Computed values

Formula & Symmetry & Theory & Result \\
\hline
Y4Ge2C & I4/mmm, No. 139 & DFT-r2SCAN & theoretical band gap 0.00 eV \\
GaNa3F6 & C2/m, No. 12 & r²SCAN+U & mean atomic volume 12.4 Å³/atom \\